[HSE06 ΔSCF on r2SCAN+rVV10 geometries] OH-terminated amorphous Al2O3 (7.2 OH nm⁻²), surface Al atom (bonded to 5 O, and to O of the adsorbate; 2.0 Å below the adsorbate-free surface's top heavy atom) beside intact adsorbed MeCHO, coverage 0.90 per nm² (remark: one small patch, and a learned potential made the glass; the surface is metastable, as it has a lower form; its calibration, in a metal, may not carry over; at best metastable, as a reacted form is lower): Al 2p3/2 binding energy (referenced to the vacuum level of the adsorbate-free surface, calibrated to one measured line) = 79.85 eV